DFT results

cubic LiZr2Tc (Fm-3m) was studied in r2SCAN meta-GGA, where its enthalpy of formation equals -0.17 eV/atom.